Simulation summary

crystal; space group; system; theory; calculated band gap [eV]
(001)-oriented orthorhombic SrHN surface; Cmcm, #63; 13.6 Å thick; r2SCAN; 1.6
TiPdGe; P63mc; (11-20) surface, 4.2 Å film; TM; 0.0
Hg2Zn2STe3; Cm; (010) surface, 10.8 Å film; HSE12; 1.9
(110)-oriented cubic TiNbVIr surface; F4̄3m, #216; 6.5 Å thick; SOGGA; 0.0
(100)-oriented tetragonal Cd₅SSe₄ surface; I4̄m2, #119; 6.4 Å thick; PBEsol; 1.5
(010)-oriented monoclinic Rh₄NiZn surface; C2/m, #12; 15.7 Å thick; vdW-DF3-opt2; 0.0
monoclinic SrPt₂In₂; P2₁/m, #11; -; HISS+SOC; 0.0
(010)-oriented monoclinic InGa₄P₄As surface; Cm, #8; 7.9 Å thick; HSE06; 1.9